4H-silicon carbide (space group P6$_3$mc), substitutional Zn on the Si site (Zn$_{Si}$), 4H polytype, silicon h site, -1 charge state with 1 unpaired spin | PBEsol (partly with r²SCAN force constants) + T-matrix (remark: not checked against measurements; the defect's scattering is probably a little low; a charged defect's resonance can depend on the cell's size; leaves out scattering by the defect's spin or reorientation; rough, as its electronic state depends on the k-points; sensitive to a small gap between the defect's levels) | lowest phonon resonance frequency (sharp or broad resonance) in the scattering phase shifts: 4.8 THz